Computed values

formula & space group & system & method & remark & result \\
\hline
an O vacancy in amorphous In-Ga-Zn oxide (In:Ga:Zn = 2:1:2) & - & mean over O sites bonded to 2 In + 2 Ga & r²SCAN & a learned potential made the glass; not checked against measurements & relative site energy versus the average O site (q = +2) -0.32 eV \\
aqueous [Fe(C2H4N4)(OH)(H2O)4]²⁺ & - & octahedral, sextet, ligand bound by 1 ring N, protonated at ring N; ligand, in any protonation state: 3-amino-1,2,4-triazole & ωB97M-V/SMD//B3LYP-D4 with no outer waters & - & intrinsic atomic orbital (IAO) charge of the Fe atom 1.89 e; intrinsic atomic orbital charge on the 3-amino-1,2,4-triazole ligand 0.24 e; average intrinsic atomic orbital (IAO) charge per coordinated water molecule 0.10 e; IAO fragment charge of the hydroxido ligand -0.55 e; IAO partial charge of the most positively charged hydrogen atom 0.445 e; spin population at the Fe center 4.30 \\
Pd5TlSe & P4/mmm & - & r²SCAN & - & lattice constant a 4.071 angstrom; lattice constant c 7.130 angstrom \\
In-Zn-O in the amorphous phase (In:Zn at. ratio 5:1) & - & O atom (neighbours In at 2.11 Å (which has 5 O), In at 2.13 Å (6 O), In at 2.30 Å (5 O), In at 2.38 Å (6 O); 1.7 Å from the defect) at an O vacancy (charge +2; the missing O was bonded to 3 In; nearest metals In at 2.0 Å, In at 2.3 Å, In at 2.7 Å, In at 3.2 Å and In at 3.3 Å) & LAK ΔSCF on r²SCAN geometries & not checked against measurements; a learned potential made the glass; without the cell's charged background, about 0.2 eV higher per unit of positive charge & O 1s BE shift vs. mean O BE of the defect-free film 0.65 eV \\
amorphous InGaZnO4 of low density (4.75 g/cm³) & - & 24 Zn atoms, defect-free, quenched sample 3 & r²SCAN & not checked against measurements; a learned potential made the glass & mean initial-state ΔE_B(Zn 1s) for the 22 sites with Zn–O coordination number 4 (zero at the mean of all Zn sites) 0.01 eV \\
Ga-Zn-O in the amorphous phase (Ga:Zn at. ratio 1:5) & - & O atom (bonded to 4 Zn; 2.77 Å from the defect) at interstitial H (charge -1; as H on metal; nearest metals Zn at 1.6 Å, Zn at 1.7 Å, Zn at 3.2 Å, Zn at 3.2 Å and Zn at 3.2 Å) & r²SCAN & not checked against measurements; a learned potential made the glass; usually not the lowest form at this charge; without the cell's charged background, about 0.2 eV higher per unit of positive charge; with the core hole its sign may differ & initial-state chemical shift of the O 1s binding energy from its mean in the defect-free film 0.28 eV; O 1s binding energy shift in the initial-state approximation, relative to the same atom without the defect -0.35 eV \\
vapor-phase IrH(CO)2 splitting into neutral IrH(CO) and CO fragments & - & - & r²SCAN-D4//ωB97X-D3(BJ) & not checked against measurements & BDE at 0 K 2.37 eV \\
TiSi2 & Fddd & Mn at an interstitial site & PBEsol on r²SCAN geometries & not checked against measurements & solution energy of Mn relative to bulk Mn 2.09 eV \\
gas-phase dissociation ZrCl3(SMe)⁺ → ZrCl2(SMe) + Cl⁺ & - & - & ωB97M-V//ωB97X-D3(BJ) & not checked against measurements & fragmentation energy at 0 K 8.75 eV \\
Sb on S's site in free-standing monolayer 1T-SnS2 & - & - & rev-vdW-DF2 & such values missed their lab check & (0/−) acceptor level above the valence band 1.03 eV; (0/−) acceptor level below the conduction band 0.45 eV; defect level ε(0/-1) with respect to the vacuum level -5.91 eV \\
a-HfO2 (6.7 OH/nm²) & - & reaction [C2H5S]* + HfCp(NMe2)3 → NMe2* + [C2H5S]Hf(C5H5)(NMe2)2 (HfCp(NMe2)3 = (cyclopentadienyl)tris(dimethylamido)hafnium) at a full inhibitor layer of ethanethiol (bound by EtSH + OH* → C2H5S* + H2O; 3.3 per nm²), less one molecule per cell,, 1.19 nm² supercell, gas pressure 10 Pa & transition-state theory on ωB97M-V//r²SCAN+rVV10 & not checked against measurements; a lower path may exist; from a constrained structure, not a true saddle; one patch of a glass that a learned potential made; the products lie above the transition state; the separated products may be too high; with estimated vibrations & log10 of the net turnover frequency in s⁻¹ at 150 °C, neglecting competing reactions -3.9; log10 of the net turnover frequency in s⁻¹ at 250 °C, neglecting competing reactions -4.1; log10 of the net turnover frequency in s⁻¹ at 350 °C, neglecting competing reactions -4.6 \\
ZrO2(-111) (monoclinic, hydroxylated, bridging OH at 4.5 nm⁻²) & - & reacted MeSH (split into CH3S (on Zr) and H (on O)), coverage = 0.75/nm2 & r²SCAN on r²SCAN+rVV10 geometries & other products may be lower & change in vacuum level on adsorption (after minus before) 0.14 eV \\
clean GaN(10-10) & - & reaction B(C2H5)3(g) → B(C2H5)2* + C2H5* (dissociative adsorption; B(C2H5)2 goes to the N atom and C2H5 to the Ga atom) at two top atoms that surface each other across a trough (bare Ga and bare N), 1.32 nm² cell & r²SCAN+rVV10 & - & Bader charge on the reacting Ga atom in the transition state 1.63 e; Bader charge on the reacting N atom in the transition state -1.77 e; Bader charge on the reacting B atom in the transition state 1.98 e; Bader charge on the reacting C atom in the transition state -0.55 e \\
SiH3F* on mixed Ru/Si-terminated RuSi(110) (CsCl structure) & - & - & RPBE//rev-vdW-DF2 & the same calculation in rev-vdW-DF2 missed its lab check on binding energies; some starts fell apart, so it may be short-lived & harmonic free energy of adsorption at 10 Pa and 200 °C 0.18 eV; harmonic free energy of adsorption at 10 Pa and 300 °C 0.42 eV; harmonic free energy of adsorption at 10 Pa and 400 °C 0.67 eV \\
pair of neutral Mn and I atoms in vacuum & - & spin-polarized (unrestricted), lowest state found & scalar-relativistic r²SCAN & - & expectation value of the total spin-squared operator S² at r = 0.7 Å 2.01; expectation value of the total spin-squared operator S² at r = 0.8 Å 0.00; expectation value of the total spin-squared operator S² at r = 0.9 Å 0.00; expectation value of the total spin-squared operator S² at r = 1 Å 2.01; expectation value of the total spin-squared operator S² at r = 1.1 Å 2.02; expectation value of the total spin-squared operator S² at r = 1.2 Å 6.01 \\
amorphous In-Ga-Zn oxide (In:Ga:Zn = 1:1:2) & - & Zn atom (bonded to 5 O at 1.99 to 2.24 Å), defect-free, quenched sample 6 & r²SCAN & such values missed their lab check; a learned potential made the glass & ⁶⁷Zn quadrupolar coupling constant C_Q -18.8 MHz; electric-field-gradient (EFG) asymmetry η 0.38 \\